Computed values

chalcopyrite MgSnAs2 [I-42d]; HSE06; average volume per atom: 27.6 Å^3/atom